When Ge-H oxidation of the Ge model cluster GeH(GeH3)2-H by HO2⁻(aq) (no further explicit waters, etchant at 1 mol/L, one-step oxidation) is calculated with LC-ωPBE-D3(BJ)/SMD//B3LYP-D4 (remark: this method missed its lab check; the change with temperature is unreliable; B3LYP-D4 and ωB97M-V disagree, so the saddle may be misplaced; with so few waters the separated reactants lie too high, so the etchant seems too reactive; ωB97M-V's barriers for Ge and SiGe are far above those from measured etch rates), the base-10 logarithm of the per-bond Eyring rate in s⁻¹ at 80 °C and an etchant concentration of 1 mol L⁻¹ is -8.0.
When the aqueous cleavage of the Si-O bond of Si(OSiH3)F2-OSiH3 (a cluster model of SiO2) by water (helped by H2PO4⁻) (3 further explicit waters, etchant at 1 mol/L, associative path) is calculated with PBE0-D3(BJ)/SMD//B3LYP-D4 (remark: this method missed its lab check; the change with temperature is unreliable), the base-10 logarithm of the per-bond Eyring rate in s⁻¹ at 80 °C and an etchant concentration of 1 mol L⁻¹ is 4.6 and the base-10 logarithm of the per-bond Eyring rate in s⁻¹ at 160 °C and an etchant concentration of 1 mol L⁻¹ is 4.3.
We ran ωB97M-V/C-PCM//B3LYP-D4 on the aqueous cleavage of the Si-N bond of Si(NH2)3-NHSiH3 (a cluster model of silicon nitride) by water (helped by ethylenediamine) (3 further explicit waters, etchant at 1 mol/L, associative path) (remark: this method missed its lab check; the change with temperature is unreliable; probably overstates the barrier, as another protonated group would leave first; ωB97M-V's Si-N barriers are far below those from measured etch rates) and found that its base-10 logarithm of the per-bond Eyring rate in s⁻¹ at 80 °C and an etchant concentration of 1 mol L⁻¹ is -0.7.
When the Si-N cleavage reaction in silicon nitride wet etching by aqueous OH⁻ (model cluster Si(NH2)(OH)2-N(SiH3)2) (3 further explicit waters, etchant at 1 mol/L, associative path) is calculated with LC-ωPBE-D3(BJ)/SMD//B3LYP-D4 (remark: this method missed its lab check; the change with temperature is unreliable; ωB97M-V's Si-N barriers are far below those from measured etch rates), the base-10 logarithm of the per-bond Eyring rate in s⁻¹ at 80 °C and an etchant concentration of 1 mol L⁻¹ is 3.0.